Computed values

r2SCAN meta-GGA predicts that amorphous Zr43Si29Y28 oxide (remark: a learned potential made the glass) has a low-frequency dielectric constant of 15.4.
r²SCAN+rVV10 predicts that (Al2O3)0.18(MgO)0.333(SiO2)0.333(P2O5)0.153 glass (remark: a learned potential made the glass) has a mass per unit volume of 2.695 g/cm3, a Young's modulus of 86.4 GPa, a mean number of nearest neighbours around a cation of 4.32, an average bond length of 1.762 Å and a formation energy per atom of -2.91 eV per atom.
r²SCAN+rVV10 predicts that (TiO2)0.54(Nb2O5)0.241(Ga2O3)0.219 glass (remark: a learned potential made the glass) has a mass per unit volume of 4.503 g/cm3, a Young's modulus of 99.7 GPa, a mean number of nearest neighbours around a cation of 5.32, an average bond length of 1.937 Å and a formation energy per atom of -2.79 eV per atom.
r2SCAN meta-GGA predicts that (Ga2O3)0.504(SnO2)0.496 glass (remark: a learned potential made the glass) has a low-frequency dielectric constant of 12.6.
r²SCAN+rVV10 predicts that (Al2O3)0.544(MgO)0.4(B2O3)0.056 glass (remark: a learned potential made the glass) has a mass per unit volume of 3.000 g/cm3, a Young's modulus of 135 GPa, a mean number of nearest neighbours around a cation of 4.45, an average bond length of 1.835 Å and a formation energy per atom of -3.11 eV per atom.
r²SCAN+rVV10 predicts that (SnO2)0.447(In2O3)0.176(ZnO)0.294(WO3)0.082 glass (remark: a learned potential made the glass) has a mass per unit volume of 6.557 g/cm3, a Young's modulus of 106 GPa, a mean number of nearest neighbours around a cation of 5.49, an average bond length of 2.074 Å and a formation energy per atom of -1.78 eV per atom.
r2SCAN meta-GGA gives Si0.74Y0.26O1.337N0.355 glass (remark: a learned potential made the glass) a formation energy per atom of -2.694 eV per atom.
r²SCAN with HSE06's shift gives (TiO2)0.75(La2O3)0.25 glass (remark: a learned potential made the glass) a calculated Tauc bandgap E_g of 4.44 eV and a refractive index (633 nm) of 2.198.